Calculated properties

orthorhombic strontium silver zirconium selenide SrAg2ZrSe4 [No. 35] was studied in GGA-PBE, where its lowest zone-center optical phonon frequency (negative if imaginary) equals 41.55 cm⁻¹. Within PBE+D3(BJ), VPtTe4 [P2/m] (-2% biaxial strain in the (001) plane) is found to have a total magnetic moment per atom of 0.28 μB per atom. Within vdW-DF-cx, SrO2 [I4/mmm] is found to have an average electron effective mass of 1.02 mₑ. wurtzite ZnS [No. 186] was studied in GW (G₀W₀@PBE), where its calculated lowest direct bandgap equals 3.210 eV. Experiment gives ZnS (P63mc) a band gap of 3.91 eV (2H, 2 K, gap at Gamma).